{"formula": "zinc-blende CdTe", "sg": "F-43m", "case": "Sb on Cd's site, charge +1, atom: Cd with 4 Te at 2.82 to 2.89 Å, 4.7 Å from the defect", "xc": "DFT-r2SCAN", "ground-state Bader charge of Cd [e]": 0.60, "change in Cd Bader charge relative to the perfect crystal [e]": 0.00}